When Ni$_{2}$VTe$_{3}$ (space group P2$_{1}$/m, No. 11) is calculated with r2SCAN+rVV10, the elastic stiffness constant C$_{44}$ is 34.3 GPa, the elastic stiffness constant C$_{55}$ is 20.2 GPa, the elastic stiffness constant C$_{66}$ is 17.1 GPa, the elastic stiffness constant C$_{15}$ is 4.5 GPa, the elastic stiffness constant C$_{25}$ is 3.4 GPa and the elastic stiffness constant C$_{35}$ is 23.6 GPa. We ran DFT (r2SCAN) on PtCuZn4 (space group C2/m) and found that its copper electric field gradient (V$_{zz}$) is -3.59 ×10²¹ V/m², its Cu quadrupolar asymmetry parameter η$_{Q}$ is 0.11, its size of the Cu NMR quadrupolar coupling C$_{Q}$ is 19.1 MHz and its highest Cu NQR frequency is 9.58 MHz. We ran DFT (r2SCAN) on Fe$_{2}$Pd$_{7}$Pt$_{2}$ (space group P$\bar{1}$, No. 2) and found that its elastic stiffness constant C$_{44}$ is 83.4 GPa, its elastic stiffness constant C$_{55}$ is 68.1 GPa, its elastic stiffness constant C$_{66}$ is 63.2 GPa, its elastic stiffness constant C$_{14}$ is -14.6 GPa, its elastic stiffness constant C$_{15}$ is -19.9 GPa and its elastic stiffness constant C$_{16}$ is -16.1 GPa. When NaTlCeF$_{6}$ (space group P$\bar{3}$1c, No. 163) is calculated with r2SCAN shifted to the HSE06 gap, the energy at which direct absorption first reaches 1 per micrometre is 3.48 eV, the calculated absorption onset energy minus bandgap is 0.07 eV, the energy at which direct absorption first reaches 10 per micrometre is 3.78 eV, the direct absorption coefficient at 589 nm is 0.00 per μm and the limiting efficiency of a 0.5-micrometre-thick solar cell based on the direct absorption spectrum is 1.0 %. We ran r2SCAN+rVV10 on Rb2CoPt2S4 (space group C2/m) and found that its mean atoms-in-molecules (AIM) basin volume for Rb is 27.2 Å^3, its mean atoms-in-molecules (AIM) basin volume for Co is 12.9 Å^3, its mean atoms-in-molecules (AIM) basin volume for Pt is 21.8 Å^3 and its mean atoms-in-molecules (AIM) basin volume for S is 25.8 Å^3. We ran DFT (r2SCAN) on NaSb3O4Br2 (space group Amm2) and found that its minimum Sb–O interatomic distance is 2.13 Å, its minimum Na–O interatomic distance is 2.46 Å and its minimum Na–Br interatomic distance is 3.13 Å. When C$_{6}$H$_{10}$CuN$_{2}$O$_{6}$S (space group P$\bar{1}$, No. 2) is calculated with hybrid DFT (HSE06), the largest magnitude of the magnetisation integrated over one Cu-centred atomic sphere is 0.76 μB. We ran r2SCAN+U shifted to the HSE06 gap on K$_{2}$BaMnV$_{2}$O$_{8}$ (space group P$\bar{3}$m1, No. 164) and found that its RI (long-wavelength limit) is 1.94, its electronic dielectric constant is 3.76, its refractive index at 589 nm is 1.99, its long-wavelength refractive-index anisotropy is 0.036, its refractive-index anisotropy at 589 nm is 0.033 and its Abbe number is 26. We ran DFT (r2SCAN) on Zr$_{8}$Ni$_{3}$Au (space group C222, No. 21) and found that its density of states at the Fermi level with spin-orbit coupling is 0.93 per eV per atom. We ran DFT (r2SCAN) on Sc$_{4}$SiAsTe$_{2}$ (space group P2/m, No. 10) and found that its Drude plasma frequency is 3.25 eV, its root mean square (RMS) electron velocity on the Fermi surface is 5.26 ×10⁵ m/s, its ρ$_{0}$ × λ is 25.4 ×10⁻¹⁶ Ω m², its ω$_{p}$,min is 2.65 eV, its Drude plasma energy (maximum over directions) is 3.54 eV and its ρ$_{0λ}$ along the best axis is 22.2 ×10⁻¹⁶ Ω m². When SnPTe$_{3}$ (space group Pc, No. 7) is calculated with r2SCAN+rVV10, the elastic stiffness constant C$_{44}$ is 14.8 GPa, the elastic stiffness constant C$_{55}$ is 13.2 GPa, the elastic stiffness constant C$_{66}$ is 13.6 GPa, the elastic stiffness constant C$_{15}$ is -1.2 GPa, the elastic stiffness constant C$_{25}$ is 3.0 GPa and the elastic stiffness constant C$_{35}$ is 4.4 GPa. When penroseite (NiSe$_{2}$) is calculated with DFT (r2SCAN), the linear pressure coefficient of E$_{g}$ is -29.5 meV/GPa, the calculated band gap volume deformation potential is 2.26 eV, the calculated volume deformation potential of the minimum direct band gap is 4.34 eV, the fractional change in magnetic moment per fractional change in volume is 0.74 and the modulus of hydrostatic compression is 76.6 GPa.